ZnNi6P [R-3m] / r2SCAN meta-GGA / imaginary part of the dielectric constant due to interband transitions at 0.5 eV 89 / imaginary part of the dielectric constant due to interband transitions at 0.75 eV 55 / imaginary part of the dielectric constant due to interband transitions at 1 eV 37 / imaginary part of the dielectric constant due to interband transitions at 1.25 eV 28 / imaginary part of the dielectric constant due to interband transitions at 1.5 eV 22 / imaginary part of the dielectric constant due to interband transitions at 2 eV 18
InZnAg2Mg [P3m1] / r2SCAN meta-GGA / imaginary part of the dielectric constant due to interband transitions at 0.5 eV 21 / imaginary part of the dielectric constant due to interband transitions at 0.75 eV 11 / imaginary part of the dielectric constant due to interband transitions at 1 eV 11 / imaginary part of the dielectric constant due to interband transitions at 1.25 eV 9.3 / imaginary part of the dielectric constant due to interband transitions at 1.5 eV 8.4 / imaginary part of the dielectric constant due to interband transitions at 2 eV 31
L21 SnMnCu2 / r2SCAN meta-GGA / imaginary part of the dielectric constant due to interband transitions at 3 eV 15 / imaginary part of the dielectric constant due to interband transitions at 5 eV 8.8
CuPd6W [P4/mmm] / r2SCAN meta-GGA / imaginary part of the dielectric constant due to interband transitions at 3 eV 18 / imaginary part of the dielectric constant due to interband transitions at 5 eV 6.0
Au2Cu3Ge [Cmmm] / r2SCAN meta-GGA / imaginary part of the dielectric constant due to interband transitions at 3 eV 9.2 / imaginary part of the dielectric constant due to interband transitions at 5 eV 6.2
Sr2Pd3CuSi2 [P3m1] / r2SCAN meta-GGA / imaginary part of the dielectric constant due to interband transitions at 3 eV 5.2 / imaginary part of the dielectric constant due to interband transitions at 5 eV 5.9
ZnPtIrHf [F-43m] / r2SCAN meta-GGA / imaginary part of the dielectric constant due to interband transitions at 3 eV 12 / imaginary part of the dielectric constant due to interband transitions at 5 eV 12
Hf6MoPd [I4/mmm] / r2SCAN meta-GGA / imaginary part of the dielectric constant due to interband transitions at 0.5 eV 99 / imaginary part of the dielectric constant due to interband transitions at 0.75 eV 59 / imaginary part of the dielectric constant due to interband transitions at 1 eV 37 / imaginary part of the dielectric constant due to interband transitions at 1.25 eV 26 / imaginary part of the dielectric constant due to interband transitions at 1.5 eV 22 / imaginary part of the dielectric constant due to interband transitions at 2 eV 21
Zn2AgY5 [I4/mcm] / r2SCAN meta-GGA / imaginary part of the dielectric constant due to interband transitions at 0.5 eV 85 / imaginary part of the dielectric constant due to interband transitions at 0.75 eV 51 / imaginary part of the dielectric constant due to interband transitions at 1 eV 47 / imaginary part of the dielectric constant due to interband transitions at 1.25 eV 38 / imaginary part of the dielectric constant due to interband transitions at 1.5 eV 23 / imaginary part of the dielectric constant due to interband transitions at 2 eV 11
Sc5Ir4Zn [P4/mmm] / r2SCAN meta-GGA / imaginary part of the dielectric constant due to interband transitions at 0.5 eV 51 / imaginary part of the dielectric constant due to interband transitions at 0.75 eV 57 / imaginary part of the dielectric constant due to interband transitions at 1 eV 73 / imaginary part of the dielectric constant due to interband transitions at 1.25 eV 43 / imaginary part of the dielectric constant due to interband transitions at 1.5 eV 29 / imaginary part of the dielectric constant due to interband transitions at 2 eV 13
Ni4ErAs2 [P42/mnm] / r2SCAN meta-GGA / imaginary part of the dielectric constant due to interband transitions at 0.5 eV 99 / imaginary part of the dielectric constant due to interband transitions at 0.75 eV 57 / imaginary part of the dielectric constant due to interband transitions at 1 eV 28 / imaginary part of the dielectric constant due to interband transitions at 1.25 eV 24 / imaginary part of the dielectric constant due to interband transitions at 1.5 eV 19 / imaginary part of the dielectric constant due to interband transitions at 2 eV 14
Sr3Si5 [Fdd2] / r2SCAN meta-GGA / imaginary part of the dielectric constant due to interband transitions at 0.5 eV 35 / imaginary part of the dielectric constant due to interband transitions at 0.75 eV 30 / imaginary part of the dielectric constant due to interband transitions at 1 eV 18 / imaginary part of the dielectric constant due to interband transitions at 1.25 eV 12 / imaginary part of the dielectric constant due to interband transitions at 1.5 eV 15 / imaginary part of the dielectric constant due to interband transitions at 2 eV 12
CuHfGe [Pnma] / r2SCAN meta-GGA / imaginary part of the dielectric constant due to interband transitions at 0.5 eV 37 / imaginary part of the dielectric constant due to interband transitions at 0.75 eV 32 / imaginary part of the dielectric constant due to interband transitions at 1 eV 27 / imaginary part of the dielectric constant due to interband transitions at 1.25 eV 22 / imaginary part of the dielectric constant due to interband transitions at 1.5 eV 19 / imaginary part of the dielectric constant due to interband transitions at 2 eV 19
InZn2As2 [P-3m1] / r2SCAN meta-GGA / imaginary part of the dielectric constant due to interband transitions at 0.5 eV 3.0 / imaginary part of the dielectric constant due to interband transitions at 0.75 eV 3.8 / imaginary part of the dielectric constant due to interband transitions at 1 eV 5.7 / imaginary part of the dielectric constant due to interband transitions at 1.25 eV 11 / imaginary part of the dielectric constant due to interband transitions at 1.5 eV 17 / imaginary part of the dielectric constant due to interband transitions at 2 eV 21
Sn2CuTa [P4/nmm] / r2SCAN meta-GGA / imaginary part of the dielectric constant due to interband transitions at 3 eV 19 / imaginary part of the dielectric constant due to interband transitions at 5 eV 15
AlPtNi2 [I-4m2] / r2SCAN meta-GGA / imaginary part of the dielectric constant due to interband transitions at 0.5 eV 32 / imaginary part of the dielectric constant due to interband transitions at 0.75 eV 37 / imaginary part of the dielectric constant due to interband transitions at 1 eV 33 / imaginary part of the dielectric constant due to interband transitions at 1.25 eV 33 / imaginary part of the dielectric constant due to interband transitions at 1.5 eV 30 / imaginary part of the dielectric constant due to interband transitions at 2 eV 26